compound & space group & system & theory & energy of cleavage [J/m^2] \\
\hline
WS2 & P63/mmc, no. 194 & atomically thin sheet, 5 layers thick & PBE+D3(BJ) & 0.59 \\
ε-InSe & - & atomically thin sheet, 1-layer & PBE+D3(BJ) & 0.31 \\